* interstitial H near the interface of SiO2 on the polar faces of 4H-SiC, 1.5 Å into the amorphous SiO2 from interface 2, the C face, (000-1), of 4H-SiC against SiO2, bonded to 2 O at charge +1, bonded to 1 O at charge -1: r2SCAN (remark: one site in one model; shallow levels aren't counted; includes a wider rearrangement of the stack; the H stays a proton, with its electrons on the stack's own atoms; its depth differs with its charge) most stable defect charge state at the valence-band edge of 4H-SiC 1 e, most stable charge state when E_F lies at the CBM of 4H-SiC -1 e